Q: What does scalar-relativistic r²SCAN give for an isolated system of one neutral lutetium atom and one neutral rhenium atom (lowest electronic state found, positive when Re carries the partial positive charge)?
A: The dipole moment μ at an interatomic distance of 0.4 Å is -2.96 D, the dipole moment μ at an interatomic distance of 0.45 Å is 1.88 D, the dipole moment μ at an interatomic distance of 0.5 Å is -0.70 D, the dipole moment μ at an interatomic distance of 0.6 Å is 0.93 D, the dipole moment μ at an interatomic distance of 0.7 Å is 0.65 D and the dipole moment μ at an interatomic distance of 0.8 Å is 0.28 D.

Task: estimate the ωB97X-D3(BJ) result for gaseous Re(NH2NH)Cl4.
Answer: permanent dipole moment 3.88 D